According to r²SCAN + T-matrix and Boltzmann transport, a Cuᵢ center in zinc-blende AlAs (defect charge +1, concentration 1e20 cm⁻³, carrier-phonon scattering not included) (remark: this method missed its lab check on dopants that give free carriers; the defect's scattering is probably a little low) has a decrease in the lattice contribution to the thermal conductivity at room temperature of 67 % and an excess thermal resistivity at room temperature of 20 m K/kW.
At the DFT (r2SCAN) level, a Zn atom (bonded to 4 O; 2.36 Å from the defect) at interstitial H (charge -1; as a hydroxyl; nearest metals Zn at 2.4 Å, Zn at 2.4 Å, Zn at 2.5 Å, In at 2.7 Å and In at 3.0 Å) in amorphous In-Zn oxide (In:Zn = 1:1) (remark: such values missed their lab check; a learned potential made the glass; it may ionize in a larger cell; metals trap two of the electrons, and in HSE06 such forms are almost never as stable as charge +1) shows an electric quadrupole interaction constant C_Q(⁶⁷Zn) of 40.6 MHz and an EFG asymmetry parameter η of 0.14.
At the LAK on r²SCAN geometries level, a Zn atom (bonded to 4 O; to 5 O without the defect; 3.51 Å from the defect) at an O vacancy (charge +2; the missing O was bonded to 1 Ga and 3 Zn; nearest metals Zn at 1.8 Å, Zn at 2.3 Å, Zn at 2.3 Å, Ga at 2.3 Å and Ga at 3.2 Å) in a-In–Ga–Zn–O with cation ratio In:Ga:Zn = 1:1:4 (remark: such values missed their lab check; a learned potential made the glass; includes a lasting rearrangement of the glass) shows an electric quadrupole interaction constant C_Q(⁶⁷Zn) of -10.4 MHz.
According to RPBE on r²SCAN geometries, Cu on Zr's site in amorphous ZrB2 (mean over sites) (remark: not checked against measurements; a learned potential made the glass; some hops differ from the host atom's; some hops end in hardly any well; sites were chosen for an easy hop of the host's atom) has a difference in vacancy-mediated diffusion activation energy from Zr self-diffusion, taken as barrier difference less vacancy binding energy of -0.92 eV.
According to transition-state theory on r²SCAN+rVV10 (no better than guessing on published processes), the initial uptake of bis(cyclopentadienyl)ruthenium with no inhibitor on pristine W(110) compared to a-SiO₂ with a surface OH density of 4.1 per nm² (precursor gas at 10 Pa) (remark: this method missed its lab check on sticking probabilities; first steps on ideal surfaces, not a film's selectivity; one patch of a glass that a learned potential made; the slab has a lower form; this approach missed its lab check on selectivity; uptake on W(110) may be too high) has a log10 of the uptake rate ratio of W(110) to SiO₂ at 150 °C of 18.2, a log10 of the uptake rate ratio of W(110) to SiO₂ at 250 °C of 14.6 and a log10 of the uptake rate ratio of W(110) to SiO₂ at 350 °C of 12.2.
According to r²SCAN+rVV10, the reaction Hf(NMe2)4 → Hf(NMe2)3* + NMe2* (Hf(NMe2)4 = tetrakis(dimethylamido)hafnium) at a full inhibitor layer of 3-hexyne (bound by hexyne → C6H9* + ½ H2; 3.4 per nm²), less one molecule per cell, on clean W(110) surface (surface cell area 1.48 nm²) has a Bader charge on the reacting W atom in the transition state of -0.02 e, a Bader charge on the reacting Hf atom in the transition state of 2.33 e and a Bader charge on the reacting N atom in the transition state of -1.18 e.
According to r²SCAN+rVV10, a free-standing (101) film of 8 cation layers cut from polar orthorhombic (Pca21) Hf0.5Zr0.5O2 (polar axis c, Hf and Zr in alternate planes, with 2 H2O taken up on each face per 37 Å² cell) (remark: not checked against measurements; it may have no barrier to the lower form; only metastable) has a d_7,8 (cation layers numbered from the P+ surface) of 1.846 Å.
At the hybrid DFT (HSE06) level, a Ni_Hf center in monoclinic HfO₂ [P2₁/c] (total spin moment of 2 μB in the 0 charge state and 1 μB in the -1 charge state) (remark: the spin is unsure; such values missed their lab check) shows an effective vibrational energy ħΩ of the charge 0 state along the 0/-1 configuration coordinate of 26 meV, a Franck–Condon shift dFC in charge state -1, from the geometry of charge state 0 of 1.32 eV, a S (q = -1, from the q = 0 geometry) of 39, an effective vibrational energy ħΩ of the charge -1 state along the 0/-1 configuration coordinate of 29 meV and a PL FWHM (0 K, electron capture, initial charge 0) of 0.52 eV.
According to DFT (PBEsol), layered hexagonal (held flat) Ga0.75Sc0.25N with Gd on 4.17% of the cation sites (stress-free, one quasi-random Ga34Sc12Gd2N48 cell) (remark: not checked against measurements) has a unit-cell edge length a of 3.448 Å and a lattice constant c of 4.593 Å.
According to PBEsol on HSE06 geometries, a Niᵢ center in hexagonal GaN (charge state +1, total spin 1/2, point group approx. Cs) has a total spin population on the Ga atoms of 0.03 electrons, a total spin population on the N atoms of 0.29 electrons and a total spin population on the Ni atoms of 0.68 electrons.
According to DFT (PBEsol), pyrite-type Bi₂Pt [Pa3̄] (after r2SCAN structural relaxation) (remark: without dispersion, so weakly bound layers or chains may lie too far apart) has a ballistic conductance per unit area across the (001) plane of 0.285 ×10¹⁵ S/m², a ballistic conductance per unit area across the (110) plane of 0.278 ×10¹⁵ S/m² and a ballistic conductance per unit area across the (111) plane of 0.275 ×10¹⁵ S/m².
At the r²SCAN+rVV10 level, the reaction Si-O + HF → Si-F + H-O of one molecule with one Si-O bond in BSG dielectric containing four boron atoms per 15 silicon atoms (represented by Si₃₀B₈O₇₂) (single typical site: bond length 1.61 Å, Si under attack with 4 O neighbors, departing O with 2 Si neighbors and a bond angle of 148°) (remark: not checked against measurements; the glass is a bond-switching model) shows an encounter complex energy relative to the infinitely separated molecule and glass of -0.44 eV.
According to DFT (r2SCAN), P_C-Hᵢ in 4H-CSi (4H, q = 0, C site (4 × Si at 1.89 Å)) has a C Bader charge (mean of 3 atoms, 3.6 Å from defect centre) of -2.71 e, a Bader charge on a single Si atom at 4.3 Å from the defect centre of 2.73 e, a C Bader charge (mean of 2 atoms, 4.7 Å from defect centre) of -2.74 e, a Bader charge on a single C atom at 4.9 Å from the defect centre of -2.73 e and a Bader charge on a single Si atom at 5.3 Å from the defect centre of 2.74 e.
According to r²SCAN+rVV10, the band of the skeletal bend at C bonded to three C and Hf (mixed with the C-C stretch of CH3 bonded to C; 4 modes per cell) at the reacting site after the step O-H* + Hf(MeCp)2Me(OMe) → O-Hf(MeCp)2(OMe)* + CH4 on α-cristobalite SiO2(101) with 4.9 single silanols per nm² (1.6 nm² cell) (remark: not checked against measurements; the product may have lower forms) has an integrated IR absorption intensity per cell, polarised along the surface normal of 1.3 km/mol.
According to DFT (r2SCAN), the C40 NbSi2(0001) / 7 atomic planes of Ta-terminated rock-salt TaN(111) / C40 NbSi2(0001) junction (stack listed bottom to top, 3:7:3 surface unit cells, maximum strain 0.6%, twist between close-packed rows of successive crystals 17° then 17°) (remark: an idealized interface) has an interlayer spacing at the TaN/top NbSi₂ interface of 2.30 Å, a shortest N-Si contact at the top NbSi₂-on-TaN interface of 3.43 Å, a shortest N-Nb contact at the top NbSi₂-on-TaN interface of 3.77 Å, a shortest Ta-Si contact at the top NbSi₂-on-TaN interface of 2.48 Å and a shortest Ta-Nb contact at the top NbSi₂-on-TaN interface of 2.68 Å.
At the LDA on r²SCAN+rVV10 geometries level, a free-standing (011) slab of monoclinic (P21/c) ZrO₂ with 8 cation layers (after replacement of 3 O with 3 NH per 38 Å² on each of the two surfaces) (remark: not checked against measurements; sensitive to the arrangement of H) shows a magnitude of the vacuum-level step across the film of 0.00 eV.
At the HSE06 on r²SCAN+rVV10 geometries level, magnesium- and tin-codoped wurtzite AlN, with 4.17% and 4.17% of cation sites occupied, respectively (zero stress, one Al₄₄Mg₂Sn₂N₄₈ special quasirandom structure (SQS)) (remark: this method missed its lab check) shows a computed bandgap (counting any defect levels) of 4.71 eV.
At the ωB97M-V/SMD//B3LYP-D4 level, hydrolytic Zr–N bond scission by H2O in aqueous solution (oxidised zirconium nitride surface modelled as a Zr(OH)₃-NHZr(OH)₃ cluster) (neat H₂O, hydrolytic route, 3 added explicit H₂O) (remark: this method missed its lab check; no saddle was found, so a constrained structure stands in for it; includes the metal's uptake of water; the metal may hold too few waters; forms with a further bridge, which can be much lower, were left out) shows a free energy change from the separate reactants to the Zr-N bond-breaking transition state at 25 °C of -92.8 kJ mol⁻¹.
According to r²SCAN+rVV10, the reaction Si-N + H2O → Si-OH + H-N of one molecule with one Si-N bond in hydrogenated amorphous silicon nitride (a-SiN:H, 20 at.% H, Si₄₄N₆₂H₂₆ supercell) (at one 1.79 Å bond picked for a low transition state and for a low product, with the attacked Si bonded to 1 H and 3 N, and the leaving N to 1 H and 2 Si at angles of 109° and 136° to the bond) (remark: this method missed its lab check on reaction energies; the glass is a bond-switching model; includes a lasting rearrangement of the glass) has a reaction free energy ΔG (T = 25 °C, p = 1 bar for each gas) of -0.97 eV, a reaction free energy ΔG (T = 400 °C, p = 1 bar for each gas) of -0.36 eV and a reaction free energy ΔG (T = 900 °C, p = 1 bar for each gas) of 0.42 eV.
At the ωB97X-D3(BJ) level, gaseous AgF2⁺ (triplet, cation of: silver difluoride) (remark: a ground state's spin is unsure) shows an E_ZPE of 0.045 eV.
According to ωB97M-V/C-PCM//B3LYP-D4, the GeH(GeH₃)F-GeH₃ + F⁻ reaction in water (Ge-Ge cleavage, Ge cluster model) (1 M etchant, 3 more waters treated explicitly, associative channel) (remark: this method missed its lab check) has a reactant-complex free energy at 25 °C, referenced to the free reactants of 47.4 kJ mol⁻¹, a ΔG(INT1, adduct) at 25 °C relative to separated reactants of 13.1 kJ mol⁻¹, a ΔG‡ for H transfer via TS3 measured from the separated reactants at 25 °C of 110.4 kJ mol⁻¹ and a ΔGPC relative to isolated reactants (T = 25 °C) of 5.3 kJ mol⁻¹.
According to r²SCAN+rVV10, the reaction HF(g) → F(surface) + 1/2 H2(g) on Mo(110), with half a layer of O in threefold hollows (2×1), after adsorbing 14.3 F per nm² (1.12 nm² cell) (remark: this method missed its lab check; a rebuilt layer, which a real surface needn't reach) has an average ΔE of reaction over the coverage range from zero to the present coverage of -0.77 eV.
According to HSE06 on r²SCAN+rVV10 geometries, the 180° domain wall on the (101̄0) plane in wurtzite Al₀.₇₅₀Yb₀.₂₅₀N (zigzag inversion domain boundary (IDB*), single random configuration of 216 sites) (remark: not checked against measurements) has an areal energy density of the domain wall of 127 mJ/m² and a mean areal energy barrier for flat-wall motion over one step of 408 mJ/m².
At the LAK on r²SCAN geometries level, an In atom (bonded to 6 O and 1 H; to 6 O without the defect; 2.16 Å from the defect) at interstitial H (charge -1; as H on metal; nearest metals In at 1.9 Å, In at 2.2 Å, In at 2.5 Å, In at 2.6 Å and Zn at 3.2 Å) in amorphous In-Ga-Zn oxide (In:Ga:Zn = 4:1:1) (remark: such values missed their lab check, which had only other elements; a learned potential made the glass; usually not the lowest form at this charge; includes a lasting rearrangement of the glass) shows a ¹¹⁵In quadrupolar coupling constant C_Q of -159 MHz.
According to scalar-relativistic Hartree-Fock, an isolated Si⁰–Sc⁰ atom pair (lowest electronic state found, unrestricted calculation) (remark: unlike r2SCAN's) has a 2M_S at R = 1 Å of 3, a 2M_S at R = 1.8 Å of 3 and a 2M_S at R = 2 Å of 3.
According to DFT (r2SCAN), ZrO₂ (polar orthorhombic, No. 29) doped with La and Ta on 3.12% and 3.12% of the cation sites respectively (zero external stress, single Zr₃₀LaTaO₆₄ SQS cell, concerted ferroelectric switching via tetragonal geometry) (remark: the same calculation in r2SCAN+rVV10 missed its lab check; real films switch at far lower fields) has an Ec (intrinsic, max. path slope, forward) of 10.1 MV/cm and a homogeneous-switching coercive field from the path's steepest slope, backward of 9.0 MV/cm.
According to r²SCAN-D4/SMD//B3LYP-D4 with 12 explicit outer waters, the acid ionization of [Ge(C₆H₆O₇)(OH)₂(H₂O)₂] to [Ge(C₆H₅O₇)(OH)₂(H₂O)]⁻ and H⁺ with loss of H₂O in aqueous solution (ligand, in any protonation state: citrate) (remark: the same calculation in ωB97M-V/SMD missed its lab check; the method's mean absolute error on like measurements is 2.6 log units) has an ionisation constant pKa at 25 °C of -1.5.
At the optB88-vdW//rev-vdW-DF2 level, COH(ads) → OH(ads) + C(ads) on θ-CuAl₂(001) with Al termination (remark: the same calculation in rev-vdW-DF2 missed its lab check) shows an activation energy from the adsorbed reactant of 0.31 eV.
According to r²SCAN on r²SCAN+rVV10 geometries, a Cl atom (bonded to Ti of the surface) of adsorbed atomic Cl on (111)-oriented TiN with O on every N site of the next growth layer and H attached to one of every three such O atoms (coverage 1.08 × 10¹⁴ cm⁻²) (remark: an idealized termination; a bond of the surface opens; the hole is probably overscreened in this small cell) has a Bader charge of Cl with the core hole (hole charge included) of 0.00 e and a ΔN_Bader of the adsorbate (core-hole state minus ground state, overestimates charge transfer) of 0.40.
At the PBEsol at r²SCAN's lattice level, P on In's site in zinc-blende InP [F-43m] (charge +2, Td symmetry, local vibrational mode: the 2nd highest of 2 found about its light atoms, mostly of atoms other than the defect's P, 3-fold degenerate, in a phonon gap) (remark: its lab check passed, but had no case like this; further local modes may be missing) shows an ω_harm (64-site cell, 1 k-point) of 250 cm^-1.
According to LAK on r²SCAN geometries, the nearest metal to an H on metal at interstitial H (charge -1) in a-In–Ga–Zn–O with cation ratio In:Ga:Zn = 2:1:3 (remark: such values missed their lab check; a learned potential made the glass; some sites aren't minima in HSE06; most sites probably have a lower form) has an average magnitude of C_Q(⁶⁷Zn) over 4 such Zn sites of 25.2 MHz, an unsigned ⁶⁷Zn QCC (C_Q), min. over 4 Zn sites of 16.5 MHz, a highest absolute value of C_Q(⁶⁷Zn) across 4 Zn-occupied sites of 38.9 MHz and a 1σ dispersion in the magnitude of C_Q (e²qQ/h) for ⁶⁷Zn over 4 zinc sites of 9.9 MHz.
At the RPBE level, Cu3Al [Pmmn] (with the a axis shorter than b) (remark: not checked against measurements) shows a ballistic conductance per unit area across the (111) plane of 0.975 ×10¹⁵ S/m² and a direction-averaged specific Sharvin conductance of 0.967 ×10¹⁵ S/m².